Calculated properties

r2SCAN+rVV10 gives a single Zn adatom at an A step (with a square microfacet) of Cu(111) a closest Cu contact distance at the base of the step of 2.44 Å, a Bader net atomic charge at the bottom of the step of 0.20 e and a magnitude of the Hirshfeld-partitioned spin moment at the step foot of 0.00 μ_B.